Ca2MoSeO8 (space group I-4), 1 + 1 superlattice
functional: PBEsol
energy of formation: -2.19 eV per atom

Sc2IrNi (space group Fm-3m)
functional: LDA
remark: doubtful: it includes the strain energy of another functional's geometry
energy of formation: -0.82 eV per atom

trigonal NaTiS2 (space group P-3m1)
functional: r2SCAN+rVV10
density of states within about 0.4 eV of the Fermi level: 0.552 states/eV per atom

WSTe, 2D form, 2L, θ = 180°, S atop Te
functional: r2SCAN
remark: doubtful
work function: 3.05 eV

orthorhombic AgRuRh2Co2 (space group Pmm2), superlattice, 1/1 stacking
functional: LDA
density of states within about 0.4 eV of the Fermi level: 1.432 states/eV per atom
spin polarisation near the Fermi level: -14.24 %
largest spin moment on one atom: 1.650 μB

monoclinic ordered KSn0.5Ge0.5As0.5Sb0.25P0.25 (space group Cm), superlattice, 1/1 stacking
functional: SevenNet-l3i5 (machine-learned potential)
bulk modulus: 20 GPa

rhombohedral NbMoSe4 (space group R3m), superlattice, 2/2 stacking
functional: r2SCAN+D3(BJ)
energy of formation: -0.85 eV per atom

ScCoZn (space group Imma)
functional: MACE-MPA-0 (machine-learned potential)
energy of formation: -0.30 eV per atom

monoclinic ordered TaTeSe1.5S1.5 (space group Pm), superlattice, 1/1 stacking
functional: PET-MAD-S 1.6 (machine-learned potential)
elastic Debye temperature: 220.9 K

orthorhombic Ti2AgAu (space group Pmm2), superlattice, 1/1 stacking
functional: MS2
density of states within about 0.4 eV of the Fermi level: 0.797 states/eV per atom
spin polarisation near the Fermi level: 15.93 %
largest spin moment on one atom: 0.968 μB

orthorhombic Cu3Ge
functional: PBEsol
volume: 12.3 Å³ per atom

orthorhombic NbIrCo2 (space group Ama2)
functional: r2SCAN
net moment: 0.46 μB per atom

orthorhombic Sn3Ge3S2Se2Te2 (space group Pmn2_1), superlattice, 2/2 stacking
functional: AM05
remark: doubtful: it includes the strain energy of another functional's geometry
energy of formation: -0.23 eV per atom

orthorhombic HfIrSi (space group Pnma)
functional: r2SCAN
volume: 15.7 Å³ per atom

AlB2-type WB2
functional: TASK
density of states within about 0.4 eV of the Fermi level: 0.409 states/eV per atom

Nb2Cu (space group I4/mcm)
functional: r2SCAN
volume: 16.0 Å³ per atom

hexagonal Hf3Zr3MnInBi (space group P-6), superlattice, 1/1 stacking
functional: PBEsol+DMFT
largest lasting moment of a d shell in the paramagnet: 0.427 μB
largest instantaneous moment of a d shell: 2.066 μB
mass enhancement of the quasiparticles: 1.090

LuGe (space group Cmcm)
functional: HSE06
volume: 21.3 Å³ per atom

tetragonal BaMg2Sb2 (space group I4/mmm)
functional: PBE0
calculated band gap: 1.58 eV

orthorhombic ordered Ta0.5Nb0.5N (space group Pbcm), superlattice, 2/2 stacking
functional: PET-OMat-S (machine-learned potential)
bulk modulus: 336 GPa

ScAgCdP2 (space group P3m1)
functional: HSE06
volume: 19.4 Å³ per atom

rhombohedral Ti2Al3Pt3 (space group R-3m), superlattice, 1/1 stacking
functional: EAM (force field)
bulk modulus: 155 GPa

full-Heusler FeCo2Si
functional: PBEsol+DMFT
calculated band gap: 0.00 eV

orthorhombic ordered Ag2In0.5Ga0.5 (space group Amm2), superlattice, 1/1 stacking
functional: r2SCAN
volume: 18.0 Å³ per atom